Computed values

* FeCo5Ge3 (P63/mcm): DFT-r2SCAN current spin polarization (I_maj − I_min)/(I_maj + I_min) 42 %, min. plasma freq. over all directions 2.07 eV, largest principal plasma frequency 2.85 eV, resistivity–MFP product 22.9 10⁻¹⁶ Ω m², ρ0λ along the optimal transport axis 14.7 10⁻¹⁶ Ω m², ρλ along the worst axis 31.7 10⁻¹⁶ Ω m²
* tetragonal silver mercury aluminum sulfide AgHg₂AlS₄ (I4̄2m, no. 121): r²SCAN+rVV10 formation energy per atom -0.54 eV atom⁻¹
* tetragonal intermetallic MnCo₂Ga₃ (P4/mmm, no. 123): DFT-r2SCAN largest local moment 3.35 μ_B, saturation magnetization 0.00 T, spin polarization ratio at the Fermi energy (absolute value) 0.00 %, E(lowest non-FM order) − E(FM) -10 meV per magnetic atom
* trigonal Bi₄GeSe₇ (0001) (P3̄m1, no. 164): r²SCAN+D4 γ_surf 0.13 J/m^2
* hexagonal copper silicide Cu₂Si (P6̄2m, no. 189): DFT-r2SCAN density ρ 7.13 g cm⁻³, E_compound − E_competing phases 96 meV atom⁻¹, E_coh 4.12 eV atom⁻¹, Fermi-level density of states 0.22 per eV per atom
* CaScBi (P4/nmm): r²SCAN+rVV10 G 31 GPa, E 76 GPa
* tetragonal intermetallic SrMg₈Ga₄ (I4/mmm, no. 139), Bᵢ: DFT-r2SCAN binding energy (BE) of one additional B atom -1.33 eV, ΔV_rel(B_i) 8.9 Å3, Δμ_tot of the cell upon incorporation of a single B atom 0.00 μ_B
* Rb5GdMo4O16 (P2/m): r²SCAN+U density ρ 4.35 g cm⁻³, E_compound − E_competing phases 2 meV atom⁻¹